First-principles data

Q: What does HSE give for polar orthorhombic (Pca21) Hf₀.₇₅Zr₀.₂₅O₂ with La on 6.25% of the cation sites and compensating vacancies on 1.56% of the O sites (stress-free, one quasi-random Hf23Zr7La2O63 cell) (remark: not checked against measurements)?
A: The lattice constant a is 5.284 angstrom, the b-axis lattice constant is 5.067 angstrom and the c lattice parameter is 5.112 angstrom.

Q: What does GGA-PBEsol give for Pca21-phase HfO₂ with Si on 6.25% of cation sites, the Si dopants taking adjacent cation planes normal to the polar phase's c axis in succession (stress-free, Hf30Si2O64 cell) (remark: not checked against measurements)?
A: The average high-frequency dielectric constant ε∞ is 5.01.

Q: What does r²SCAN+rVV10 give for the reaction O-H* + SiMe(OMe)3 → O-SiMe(OMe)2* + MeOH (first ligand exchange) on α-cristobalite SiO2(101) with 4.9 single silanols per nm² (1.63 nm² cell)?
A: The lower bound on the imaginary frequency of the transition state is 900 cm⁻¹.

Q: What does ωB97X-D3(BJ) give for gaseous GaF2I (name: difluoroiodogallium)?
A: The ω_harm (mode 1 of 6, numbered by increasing wavenumber) is 118 cm⁻¹, the ω_harm (mode 2 of 6, numbered by increasing wavenumber) is 167 cm⁻¹, the ω_harm (mode 3 of 6, numbered by increasing wavenumber) is 183 cm⁻¹, the ω_harm (mode 4 of 6, numbered by increasing wavenumber) is 287 cm⁻¹, the ω_harm (mode 5 of 6, numbered by increasing wavenumber) is 696 cm⁻¹ and the ω_harm (mode 6 of 6, numbered by increasing wavenumber) is 727 cm⁻¹.

Q: What does RPBE ΔSCF on r²SCAN+rVV10 geometries give for a Br atom (bonded to Al, and to 2 Cu of the surface) of intact adsorbed AlBr3 on pristine Cu(111) (coverage 1.14 per nm²) (remark: its lab check passed, but had no case like this)?
A: The bromine 3d5/2 electron binding energy below the Fermi level after calibration against a single experimental peak is 69.06 eV.

Q: What does PBE0-D3(BJ) give for the gas-phase reaction Ti(NMe2)3(acac) → Ti(NMe2)3 + acac (acac: acetylacetonato) (remark: not checked against measurements)?
A: The DH_298 (bond dissociation enthalpy) is 415.7 kJ mol⁻¹ and the ΔS(298 K, 1 bar) for the reaction is 213 J/(mol K).

Task: estimate the PBEsol on rescaled r²SCAN geometries result for the bound C–vacancy pair, with the vacancy on the Al site, in NiAl (nickel monoaluminide) (Pm3̄m) (C next to 5 Ni and 1 Al, host Ni displaced off the lattice sites, including the vacancy's formation, C taken from diamond, removed Al referred to the pure element) (remark: not checked against measurements).
Answer: heat of solution without zero-point correction 3.91 eV

Task: estimate the a collision-limit estimate on ωB97M-V//PBE0-D3(BJ) result for the gas-phase reaction [ScMe3]2 → 2 ScMe3 (remark: not checked against measurements; unsure, as CCSD(T) disagrees).
Answer: log10 of an upper bound on the high-pressure rate constant in s⁻¹ at 200 °C -2.3, log10 of an upper bound on the high-pressure rate constant in s⁻¹ at 300 °C 1.6 and log10 of an upper bound on the high-pressure rate constant in s⁻¹ at 400 °C 4.4

Task: estimate the LAK on r²SCAN geometries result for an O atom (bonded to 3 In and 1 Ga; 2.30 Å from the defect) at interstitial H (charge -1; as H on metal; nearest metals Ga at 1.6 Å, In at 2.7 Å, Ga at 2.7 Å, Ga at 2.9 Å and Zn at 2.9 Å) in amorphous InGaZnO4 of low density (5.24 g/cm³) (remark: such values missed their lab check; a learned potential made the glass; usually not the lowest form at this charge).
Answer: ¹⁷O quadrupolar coupling constant C_Q 4.10 MHz

Task: estimate the r²SCAN result for the W-N pair (W_{In}–N_{O}) in bixbyite indium oxide (charge +2, on the In site with 6 O at 2.13 to 2.23 Å, atom: O with 1 W at 1.91 Å and 3 In at 2.29 to 2.42 Å, 1.9 Å from the defect).
Answer: QTAIM atomic charge of O in the ground state -1.21 e and Δq_Bader(O) relative to the pristine bulk 0.08 e

Task: estimate the r²SCAN+rVV10 result for one V atom on a free-standing 1H-MoSe₂ monolayer with a top-bottom Se vacancy pair at the closest possible separation (at the transition state for passing through).
Answer: energy cost of deforming the sheet 4.89 eV

Q: What does LDA on r²SCAN+rVV10 geometries give for a shorted capacitor of polar (Pca21) Hf0.5Zr0.5O2 (111) between Ru(0001) electrodes (6 cation planes thick, ordered alloy, hcp Ru strained to fit the film, abrupt single-domain model, polarization counted from cubic fluorite, with Si in place of all the outermost cations at its top interface, at the bottom electrode) (remark: the same calculation in r2SCAN+rVV10 missed its lab check; includes any change in the interface's bonding)?
A: The change in electron barrier height on polarisation reversal (pointing away from the electrode minus towards it) is -0.10 eV.

Q: What does harmonic transition-state theory on r²SCAN+rVV10//rev-vdW-DF2 give for the dissociation of MoOBr₂* into MoOBr* and Br* on Si-terminated hexagonal MoSi₂(101̄1) (remark: the same calculation in rev-vdW-DF2 missed its lab check on barriers; the surface itself rearranges)?
A: The log10(k_rev/s⁻¹) at 300 °C, per site at unit coverages is 6.0.

Q: What does rev-vdW-DF2 give for gaseous C8H5F15Si (SMILES CC[Si](C(F)(F)C(F)(F)F)(C(F)(F)C(F)(F)F)C(F)(F)C(F)(F)F) (from the crystal with space group P212121, 4 formula units per primitive cell)?
A: The dipole moment is 3.01 D and the average silicon–carbon bond length is 1.933 angstrom.

Q: What does harmonic transition-state theory on optB88-vdW//rev-vdW-DF2 give for the surface reaction SiH₃Cl_ads → SiH₃_ads + Cl_ads on NiSi(010) terminated by both Ni and Si atoms (axis convention b < a < c) (remark: the same calculation in rev-vdW-DF2 missed its lab check on barriers; a pose with a barely broken bond is lower)?
A: The log10(k_rev/s⁻¹) at 300 °C, per site at unit coverages is 5.0.

Q: What does ωB97M-V/SMD//B3LYP-D4 give for the aqueous oxidation of the Si-Si bond of Si(OSiH3)2(SiH3)-SiH3 (a cluster model of silicon under its native oxide) by HO2⁻ (3 further explicit waters, etchant at 1 mol/L, multistep oxidation) (remark: this method missed its lab check; rough, as its top isn't a saddle)?
A: The gas-phase ΔEel part of the activation Gibbs energy at 25 °C is -92.9 kJ mol⁻¹, the continuum solvation contribution to the Gibbs energy of activation at 25 °C is 50.7 kJ mol⁻¹, the zero-point vibrational energy (ZPVE) contribution to the Gibbs energy of activation at 25 °C is 9.2 kJ mol⁻¹, the thermal correction to ΔH‡ at 25 °C (ZPE not included) is -1.4 kJ mol⁻¹ and the activation entropy term −TΔS‡ at 25 °C is 58.0 kJ mol⁻¹.